Calculations on the (110) surface of BeTe [F-43m] (slab: large) with r2SCAN+rVV10 yield an E_ads of H2O (this calculation's functional) of -1.35 eV.
With r²SCAN, we obtain for a (100) slab of MgGeO3 [C2/m] an E_ads of H2O (this calculation's functional) of -0.82 eV.
Calculations on a (100) slab of RbGa3Te4 [P2/m] with r2SCAN+rVV10 yield an E_ads of H2O (this calculation's functional) of -0.72 eV.
With r²SCAN, we obtain for a (101) slab of ScTi3Sn7SbO16 [P2/m] an E_ads of H2O (this calculation's functional) of -0.46 eV.